DFT results

PBEsol run on rhombohedral Ge2Si2C (space group R3m), -2% biaxial strain in the (0001) plane finished: V/N = 16.4 Å^3/atom